Calculated properties

HSE run on 4H-SiC (P63mc), Re on Si's site, 4H polytype, charge 0, spin 1/2, on the hexagonal site of Si, about Cs symmetry, nucleus: Si with 4 C at 1.88 to 1.90 Å, 3.1 Å from the atom with the most spin, mean of 2 alike (remark: a mean over unlike nuclei or directions) finished: N↑ − N↓ in the atom's Voronoi cell = 0.019 electrons, s-orbital spin population in the atom's PAW sphere = 0.005 electrons, p contribution to the site's PAW-sphere spin magnetisation = 0.011 electrons, d contribution to the site's PAW-sphere spin magnetisation = 0.001 electrons
DD-PBE0 on HSE06 geometries run on monoclinic HfO2 (P2_1/c), sulfur–nitrogen defect pair (S_O–N_O), charge 0, spin 1/2, on the O site with 4 Hf at a mean 2.20 Å and the O site with 3 Hf at a mean 2.08 Å, about C1 symmetry, nucleus: Hf with 6 O at 2.04 to 2.25 Å and 1 N at 2.33 Å, 2.33 Å from the atom with the most spin (remark: this charge is never the stable one) finished: N↑ − N↓ in the atom's Voronoi cell = 0.038 electrons